Computed values

1. Mn-Fe-Co-Ni compound Mn2Fe4CoNi5 (Pmm2), uniaxial strain ε = +1% along [010]: DFT-PBEsol volume 10.6 A^3/atom
2. CuS2C2O6F6 (P-1): r²SCAN+D3(BJ) calculated VBM–CBM gap 0.90 eV